Crystal & System & Functional & Remark & C_Q(⁶⁷Zn) [MHz] \\
\hline
amorphous-phase InGaZnO$_{4}$ & Zn atom (bonded to 5 O; 3.73 Å from the defect) at an O vacancy holding two H (charge +2; as one H on metal and a hydroxyl; the missing O was bonded to 2 Ga and 1 Zn; nearest metals Ga at 1.8 Å, Ga at 1.9 Å, Zn at 2.5 Å, Zn at 3.9 Å and Ga at 3.9 Å) & LAK on r2SCAN geometries & such values missed their lab check; a learned potential made the glass; the sign means little, as η is near 1 & 28.9 \\
amorphous InGaZnO_x (In/Ga/Zn molar ratio 4/2/3) & Zn atom (bonded to 5 O at 1.96 to 2.34 Å), defect-free, quenched sample 2 & HSE06 on r2SCAN geometries & such values missed their lab check; a learned potential made the glass & -14.7 \\
amorphous oxide of In and Zn in the atomic ratio 1:3 & Zn atom (bonded to 5 O; 3.66 Å from the defect) at interstitial H (charge -1; as H on metal; nearest metals Zn at 1.6 Å, Zn at 1.8 Å, In at 2.2 Å, Zn at 2.6 Å and Zn at 3.4 Å) & HSE06 on r2SCAN geometries & such values missed their lab check; a learned potential made the glass; usually not the lowest form at this charge; includes a lasting rearrangement of the glass & -8.9 \\
amorphous InGaZnO_x (In/Ga/Zn molar ratio 3/1/2) & Zn atom (bonded to 4 O; 3.60 Å from the defect) at an O vacancy (charge 0; the missing O was bonded to 1 In, 1 Ga and 2 Zn; nearest metals Ga at 1.7 Å, Zn at 1.8 Å, Zn at 1.9 Å, In at 2.6 Å and Ga at 3.3 Å) & LAK on r2SCAN geometries & such values missed their lab check; a learned potential made the glass & -18.6 \\
amorphous InGaZnO_x (In/Ga/Zn molar ratio 1/1/2) & Zn atom (bonded to 4 O at 1.89 to 1.99 Å), defect-free, quenched sample 5 & r2SCAN with semicore states & such values missed their lab check; a learned potential made the glass & 18.5 \\
amorphous Ga-Zn oxide (Ga:Zn = 1:2) & Zn atom (bonded to 4 O; 3.38 Å from the defect) at interstitial H (charge -1; as a hydroxyl; nearest metals Ga at 2.3 Å, Zn at 2.3 Å, Zn at 2.4 Å, Zn at 2.6 Å and Zn at 2.7 Å) & LAK on r2SCAN geometries & such values missed their lab check; a learned potential made the glass; metals trap two of the electrons, and in HSE06 such forms are almost never as stable as charge +1; includes a lasting rearrangement of the glass & -20.1 \\